Calculated properties

compound	space group	case	theory	result
InGaPAs	P-4m2	-3.6% biaxial strain in the (110) plane	PBE	unit-cell parameter a 4.125 Å; unit-cell parameter c 11.32 Å; density 5.019 g/cc; average nearest-neighbour interatomic distance 2.472 Å; minimum first-shell coordination distance d_min of Ga 2.417 Å; distance from gallium to the furthest atom in its first coordination sphere 2.463 Å
MoSeTe	P-6m2	-4.5% biaxial strain in the (0001) plane	r2SCAN+D3(BJ)	unit-cell parameter a 3.260 Å; unit-cell parameter c 13.86 Å; density 7.876 g/cc; average nearest-neighbour interatomic distance 2.598 Å; minimum first-shell coordination distance d_min of Te 2.678 Å; distance from tellurium to the furthest atom in its first coordination sphere 2.678 Å
NaLiIr2O4	P2/m	-	PBE	unit-cell parameter a 5.192 Å; cell length b 3.224 Å; unit-cell parameter c 5.587 Å; density 9.104 g/cc; average nearest-neighbour interatomic distance 2.157 Å; lattice parameter β (conventional cell) 111.1 degrees
AlV3O6	R3	-	PBE	unit-cell parameter a 4.971 Å; unit-cell parameter c 13.81 Å; density 4.649 g/cc; average nearest-neighbour interatomic distance 1.938 Å; minimum first-shell coordination distance d_min of Al 1.873 Å; distance from aluminum to the furthest atom in its first coordination sphere 2.004 Å